{"compound": "surface reaction CHOH_ads → CH_ads + OH_ads on NiAl(100), Al termination", "method": "optB88-vdW//rev-vdW-DF2", "remark": "the same calculation in rev-vdW-DF2 missed its lab check", "activation barrier from the adsorbed reactant [eV]": 0.05}
{"compound": "amorphous Ga-Zn-O with Ga:Zn = 5:1", "system": "O atom (bonded to 2 Ga and 1 Zn; 2.53 Å from the defect) at interstitial H (charge -1; as H on metal; nearest metals Zn at 1.7 Å, Ga at 1.7 Å, Ga at 2.6 Å, Ga at 2.6 Å and Ga at 3.3 Å)", "method": "HSE06 on r²SCAN geometries", "remark": "such values missed their lab check; a learned potential made the glass; usually not the lowest form at this charge", "quadrupole coupling C_Q of ¹⁷O [MHz]": 5.16}
{"compound": "WSi2", "system": "step along [1-11] on the (110) surface, C11b structure, unreconstructed, one layer high, from the vicinal (4 3 -1) surface with terraces 13.7 Å wide, second lowest-energy edge termination in PBEsol at midway chemical potentials, whose least coordinated atom is Si with 5 neighbours, with 1 more Si atom per period than the crystal and its terraces would have, for the Si atom with 5 neighbours within 3.13 Å", "method": "PBEsol", "outward displacement from the bulk site (normal to the vicinal surface) [Å]": 0.14, "mean change in its bond lengths from the bulk [%]": 1.4}
{"compound": "MoN", "space_group": "Pnma", "system": "Mo-site Li", "method": "r2SCAN", "remark": "not checked against measurements; the perfect host can distort, which makes this less sure", "solution energy (against bulk Li and bulk Mo) [eV]": -0.79}
{"compound": "amorphous Ga-Zn-O with Ga:Zn = 1:1", "system": "O atom (neighbours Ga at 1.83 Å (which has 4 O), Ga at 1.88 Å (4 O), Zn at 1.97 Å (5 O)), defect-free quenched configuration #7, spectral broadening 1 eV, measured ZnO peak used as the energy calibration standard", "method": "r²SCAN with half a core hole", "remark": "such values missed their lab check; a learned potential made the glass", "onset of the O K-edge absorption (where the cross-section reaches 0.25 Mb) [eV]": 532.75, "centroid of the O K-edge absorption (over 528 to 548 eV) [eV]": 539.17, "peak energy of the O K-edge absorption (1st of 4 peaks) [eV]": 535.6, "peak energy of the O K-edge absorption (2nd of 4 peaks) [eV]": 538.3, "peak energy of the O K-edge absorption (3rd of 4 peaks) [eV]": 542.7, "peak energy of the O K-edge absorption (4th of 4 peaks) [eV]": 546.1}
{"compound": "perovskite BaTiO3 with 2 Ca for Ba and 2 Zr for Ti in 8 formula units", "system": "one quasi-random cell, stress-free", "method": "r²SCAN+rVV10", "remark": "not checked against measurements", "energy relative to 0.75 perovskite BaTiO3 + 0.25 perovskite CaZrO3 [meV per formula unit]": 120.5}
{"compound": "cubic GaP", "system": "Al in an interstitial position, defect charge of +1", "method": "r2SCAN", "distance from Al to P (the nearest P) [Å]": 2.33, "stretching force constant between Al and P (the nearest P) [eV/Å²]": 7.6, "distance from Al to P (the 2nd to 4th nearest P) [Å]": 2.43, "stretching force constant between Al and P (the 2nd to 4th nearest P) [eV/Å²]": 4.9, "distance from Al to Ga (the nearest Ga) [Å]": 2.56, "stretching force constant between Al and Ga (the nearest Ga) [eV/Å²]": 4.7}
{"compound": "the product complex of the gas-phase protolysis InCp + PH3 → In(PH2) + CpH", "system": "singlet", "method": "ωB97M-V//ωB97X-D3(BJ)", "remark": "not checked against measurements", "enthalpy at 298 K relative to the separated reactants [kJ/mol]": 69.3}
{"compound": "the reaction Ru(cymene)(tmm)* → Ru(cyclo[C(CH(CH3)2)CHCHC(CH2)CHCH])(tmm)* + H* on Ru(0001) precovered with 1.9 tmm per nm²", "system": "1.59 nm² cell, cymene: p-cymene, tmm: trimethylenemethane", "method": "harmonic transition-state theory on optB88-vdW//rev-vdW-DF2", "remark": "the same calculation in rev-vdW-DF2 missed its lab check on clean surfaces' barriers; the barrier may be too high, as the path starts above the reactants' lowest state; may be too fast, as any rise to the separated fragments isn't counted", "log10 of the forward rate constant in s⁻¹ (200 °C)": 1.8, "log10 of the forward rate constant in s⁻¹ (300 °C)": 3.6, "log10 of the forward rate constant in s⁻¹ (400 °C)": 4.8}
{"compound": "interstitial O in amorphous In-Ga-Zn-O with an In:Ga:Zn atomic ratio of 2:1:3", "system": "charge 0, as a peroxide ion, with O bonded to Zn at 2.01 Å, Ga at 2.13 Å, Zn at 2.39 Å, and O bonded to Zn at 1.98 Å, Zn at 2.09 Å, In at 2.50 Å", "method": "r2SCAN", "remark": "a learned potential made the glass", "O-O bond length [Å]": 1.481, "highest harmonic wavenumber of the defect's atoms, with the host held [cm-1]": 858, "mean Bader charge of that O [e]": -0.69}
{"compound": "cassiterite (SnO2)", "system": "Sn-site Co, total magnetization (μB): 1 for q = 0, 2 for q = -1, metastable minimum for q = -1", "method": "DD-r²SCAN", "remark": "a lower electronic state was found; such barriers missed their lab check, and real ones can be far lower", "Marcus capture barrier (electron capture at charge 0) [eV]": 0.45, "classical capture barrier from the configuration-coordinate curves (hole capture at charge -1) [eV]": 0.37, "Marcus capture barrier (hole capture at charge -1) [eV]": 0.21}
{"compound": "amorphous In-Ga-Zn-O (In:Ga:Zn = 2:1:1)", "system": "In atom (bonded to 5 O at 2.07 to 2.22 Å), melt-quench model no. 8, without defects", "method": "r2SCAN", "remark": "such values missed their lab check, which had only other elements; a learned potential made the glass", "quadrupole coupling C_Q of ¹¹⁵In [MHz]": 169, "field-gradient asymmetry η": 0.63}
{"compound": "Co(Me-amd)2 adsorbed on Al/Co-terminated CoAl(110)", "system": "Me-amd: N,N'-dimethylacetamidinate", "method": "detailed balance with unit sticking on optB88-vdW//rev-vdW-DF2", "remark": "the same calculation in rev-vdW-DF2 missed its lab check on binding energies", "log10 of the desorption rate constant in s⁻¹ (400 °C)": -2.2}
{"compound": "amorphous In-Ga-Zn-O (In:Ga:Zn = 1:3:2)", "system": "In atom (bonded to 6 O; 2.78 Å from the defect) at an O vacancy (charge +2; the missing O was bonded to 1 In, 1 Ga and 2 Zn; nearest metals Ga at 1.9 Å, Zn at 2.3 Å, Zn at 2.3 Å, In at 2.8 Å and Zn at 3.4 Å)", "method": "HSE06 on r²SCAN geometries", "remark": "such values missed their lab check, which had only other elements; a learned potential made the glass", "quadrupole coupling C_Q of ¹¹⁵In [MHz]": 281}
{"compound": "second transition state in the aqueous cleavage of the Si-C bond of SiF3-CH2Cl (a cluster model of a low-k film, as made or after a plasma) by HF2⁻", "system": "3 further explicit waters, etchant at 1 mol/L, associative path; at this point: Si-F forms and H transfer", "method": "ωB97M-V/SMD//B3LYP-D4", "Si-C Wiberg bond order (bond to the leaving group)": 0.69, "intrinsic atomic orbital charge on the central Si [e]": 1.93, "intrinsic atomic orbital charge on the leaving C [e]": -0.70, "Si-F Wiberg bond order (forming bond)": 0.17}
{"compound": "N-on-O substitutional defect near the amorphous Al2O3/amorphous InGa3Zn2O8 heterointerface", "system": "site in the amorphous InGa3Zn2O8 film, 2.5 Å off interface 1, bonds to 2 gallium and 2 zinc", "method": "HISS", "remark": "one site in one model; a metastable level in HSE06; includes a wider rearrangement of the stack; the same calculation in HSE06 missed its lab check", "transition level above valence band of amorphous InGa3Zn2O8 (+1/0) [eV]": 2.39}
{"compound": "BN", "space_group": "F-43m", "system": "B-site vanadium, charge -1, spin 3/2, about C3v symmetry, nucleus: N with 3 B at 1.50 to 1.51 Å and 1 V at 1.86 Å, 1.86 Å from the atom with the most spin, mean of 3 alike", "method": "r²SCAN on HSE06 geometries", "quadrupole coupling eQVzz/h of ¹⁴N [MHz]": -2.41, "net spin on the atom (in its Voronoi cell) [electrons]": 0.040}
{"compound": "SnO2 (P42/mnm) heavily doped with Se to 1.1×10²¹ cm⁻³ (4.17% substitution of Sn)", "system": "neutral dopants arranged periodically, cell fixed to the undoped r2SCAN cell", "method": "r2SCAN", "remark": "not checked against measurements", "mean linear lattice strain if the cell were freed [%]": -0.029, "lattice strain along c if the cell were freed [%]": -0.007, "lattice strain perpendicular to c if the cell were freed [%]": -0.039, "linear lattice strain per dopant density [Å³]": -0.25, "calculated change in the band gap from the dopants' lattice strain alone [eV]": 0.009}
{"compound": "Ce-substituted perovskite BaTiO3 (1 Ce on Ti sites per 8 formula units)", "system": "SG R3m, σ_ij = 0, pseudocubic a ≤ b ≤ c", "method": "PBEsol", "remark": "the same calculation in r2SCAN+rVV10 missed its lab check; the cell is polar, so this may be a frozen ferroelectric's response", "soft-mode frequency along a [cm-1]": 150, "soft-mode frequency along b [cm-1]": 150, "soft-mode frequency along c [cm-1]": 150, "soft-mode share of the ionic permittivity along a": 0.23, "soft-mode share of the ionic permittivity along b": 0.23, "soft-mode share of the ionic permittivity along c": 0.23}
{"compound": "Ag on 1L 1T-HfS2 (one adsorbed atom)", "method": "transition-state theory on HSE06//r²SCAN+rVV10 with r²SCAN+rVV10's prefactor", "remark": "the same calculation in r2SCAN+rVV10 missed its lab check on barriers; the program warned about an electronic state; may depend on the cell and k-mesh; only a scale, as the barrier is under 3 kT", "rate per path of hopping in the easiest direction (250 °C) [s⁻¹]": 7.1e+10, "rate per path of hopping in the easiest direction (400 °C) [s⁻¹]": 1.4e+11}
{"compound": "initially bare NbN(100) with 1.3 N per nm² removed and 3 F put in place of each", "system": "cell area 0.78 nm²", "method": "r²SCAN+rVV10", "number of broken back bonds in the cell": 0}
{"compound": "GaEt3 adsorbed on bare In0.5Ga0.5As(110)", "system": "coverage 0.69 per nm², intact", "method": "ωB97M-V//r²SCAN+rVV10", "remark": "the same calculation in r2SCAN+rVV10 missed its lab check; the alloy is an ordered stand-in", "adsorption energy (negative if bound) [eV]": -1.37}
{"compound": "bare InAs(110) surface", "system": "reaction H2S(g) → SH* + H* (dissociative adsorption; SH goes to the In atom and H to the As atom) at two bonded surface atoms (bare In and bare As), surface supercell of 1.57 nm²", "method": "ωB97M-V//r²SCAN+rVV10", "remark": "not checked against measurements", "adsorption energy before reaction (negative if bound) [eV]": -0.72, "reaction energy (from the separated reactants to the product) [eV]": -0.85}
{"compound": "pristine Al(111)", "system": "O atom (in C5O5W; bonded to C; one of 5 alike) of the adsorbed product of the step W(CO)6 → W(CO)5* + CO*, coverage = 0.91/nm2", "method": "r²SCAN+rVV10", "remark": "the product may have lower forms", "bond length O-C [Å]": 1.15, "height above the adsorbate-free surface's top heavy atom [Å]": 3.2}
{"compound": "amorphous In-Ga-Zn-O (In:Ga:Zn = 1:2:1)", "system": "H atom (of a hydroxyl; nearest O at 0.973 and 2.24 Å; its O has Ga at 1.90 Å (which has 4 O), In at 2.27 Å (6 O), In at 2.60 Å (6 O)) at interstitial H (charge -1; as a hydroxyl; nearest metals Ga at 2.5 Å, In at 2.7 Å, In at 3.0 Å, Ga at 3.1 Å and Zn at 3.1 Å)", "method": "HSE06 on r²SCAN geometries", "remark": "such values missed their lab check, which had only other elements; a learned potential made the glass; it may ionize in a larger cell; metals trap two of the electrons, and in HSE06 such forms are almost never as stable as charge +1", "quadrupole coupling C_Q of ²H [MHz]": 0.276, "field-gradient asymmetry η": 0.06}
{"compound": "gas-phase ligand exchange Rh(EtCp)(CO)2 + AlH3 → RhH(CO)2 + AlH2(EtCp)", "method": "transition-state theory with Eckart tunneling on ωB97M-V//ωB97X-D3(BJ)", "remark": "not checked against measurements", "log10 of the reaction probability per collision (100 °C, high-pressure limit)": -9.7, "log10 of the reaction probability per collision (200 °C, high-pressure limit)": -7.2, "log10 of the reaction probability per collision (300 °C, high-pressure limit)": -6.5, "log10 of the reaction probability per collision (400 °C, high-pressure limit)": -6.2}
{"compound": "amorphous In-Zn oxide (In:Zn = 5:1)", "system": "H atom (neighbours In at 1.77 Å (which has 5 O), In at 2.28 Å (6 O); nearest O at 2.25 and 2.55 Å) at an O vacancy holding two H (charge 0; as two H on metals; the missing O was bonded to 2 In and 1 Zn; nearest metals Zn at 1.9 Å, In at 2.2 Å, In at 2.4 Å, Zn at 3.2 Å and In at 3.4 Å)", "method": "r2SCAN", "remark": "such values missed their lab check, which had only other elements; a learned potential made the glass; the structure isn't a minimum in HSE06", "quadrupole coupling C_Q of ²H [MHz]": 0.046, "field-gradient asymmetry η": 0.39}
{"compound": "protolytic elimination of HCl from W(OH)2Cl4 + H2O to form W(OH)3Cl3 in the gas phase", "method": "transition-state theory with Eckart tunneling on r²SCAN-D4//ωB97X-D3(BJ)", "remark": "the same calculation in ωB97M-V missed its lab check on rates", "log10 of the rate constant in cm³ molecule⁻¹ s⁻¹ (100 °C, high-pressure limit)": -22.1, "log10 of the rate constant in cm³ molecule⁻¹ s⁻¹ (200 °C, high-pressure limit)": -20.4, "log10 of the rate constant in cm³ molecule⁻¹ s⁻¹ (300 °C, high-pressure limit)": -19.2, "log10 of the rate constant in cm³ molecule⁻¹ s⁻¹ (400 °C, high-pressure limit)": -18.4}
{"compound": "bare W(110)", "system": "ordered monolayer of the carboxylic acid C13H23F3O2 (R-COOH → RCOO* + ½ H2, R = 12,12,12-trifluorododecyl), 4.04 molecules per nm², 2 per cell", "method": "rev-vdW-DF2", "remark": "this kind of calculation missed its lab check; such tilts were far too large; a carboxylate has bent over, and binds through its carbon too", "mean tilt of the tails from the surface normal [degrees]": 42}
{"compound": "initially bare Ag(111), after adsorbing 1.2 N per nm²", "system": "0.86 nm² cell", "method": "rev-vdW-DF2//r²SCAN+rVV10", "remark": "r2SCAN+rVV10 missed its lab check on level shifts", "work function [eV]": 5.08, "change in work function from the unmodified surface [eV]": 0.34}
{"compound": "single O vacancy in the near-interface region of an amorphous Al2O3/(-201)-oriented β-Ga2O3 structure", "system": "1.4 Å from interface 1 in a-Al2O3, coordinated by 3 Al", "method": "HSE06", "remark": "one site in one model; shallow levels aren't counted; a lower structure may be missing", "stable charge with the Fermi level at the VBM of β-Ga2O3 [e]": 2, "stable charge with the Fermi level at the CBM of β-Ga2O3 [e]": 0.00}
{"compound": "reaction Co(iPr-dad)2* → Co(CH3CH(CH3)NCHCNCH(CH3)CH3)(iPr-dad)* + H* on Si-terminated CoSi2(111) precovered with 4.0 CH3 per nm²", "system": "1.49 nm² cell, iPr-dad: 1,4-diisopropyl-1,4-diazabutadiene", "method": "harmonic transition-state theory on optB88-vdW//rev-vdW-DF2", "remark": "the same calculation in rev-vdW-DF2 missed its lab check on clean surfaces' barriers; the layer rearranges into a higher form than its reference, and a lower one may exist; may be too fast, as any rise to the separated fragments isn't counted", "log10 of the forward rate constant in s⁻¹ (200 °C)": 5.7, "log10 of the forward rate constant in s⁻¹ (300 °C)": 6.9, "log10 of the forward rate constant in s⁻¹ (400 °C)": 7.7}